First-principles data

Compound	Case	Functional	Internuclear distance of the indium-phosphorus bond [angstrom]	In–S(ads) bond length [angstrom]
pristine InP (110) facet	surface In atom (bonded to 3 P, and to S of the adsorbate; 0.4 Å below the adsorbate-free surface's top heavy atom) beside intact adsorbed EtSH, surface coverage 0.68 nm⁻²	r²SCAN+rVV10	2.54	2.73